Calculated properties

1. TiCu4Te4 (I-42m, No. 121): r²SCAN min. optical phonon freq. at Γ (imag. as negative) 63.63 1/cm, lattice thermal conductivity at 300 K, averaged over x, y and z 3.760 W/mK, κ_L (⊥ c, 300 K) 4.011 W/mK, phonon thermal conductivity along the c-axis at 300 K 3.259 W/mK, κ_l,avg (300 K, no isotope scattering) 3.790 W/mK
2. Sn2Au4SbBi (I4/mmm, No. 139): PET-MAD-S 1.6 (machine-learned potential) volume 23.9 Å^3/atom